DFT results

Formula; Case; Method; Remark; lg(r_net / s⁻¹) per site, competing pathways excluded, T = 250 °C; lg(r_net / s⁻¹) per site, competing pathways excluded, T = 400 °C; lg(r_net / s⁻¹) per site, competing pathways excluded, T = 550 °C
methylated a-SiO2 (SiOCH model) with 2.8 Si-CH3 and 1.4 OH per nm²; "reaction O-[C5H13O2Si]* + MoO2Cl2 → O-MoO2Cl* + [C5H13O2Si]Cl at a full inhibitor layer of trimethoxy(propyl)silane (bound by Si(nPr)(OMe)3 + H* → SiC5H13O2* + CH4O; 0.7 per nm²), surface cell area 1.45 nm², p = 10 Pa"; transition-state theory on HSE06-D3(BJ)//r2SCAN+rVV10; "not checked against measurements; one patch of a glass that a learned potential made; the slab may have a lower form; with estimated vibrations"; -9.4; -7.4; -6.0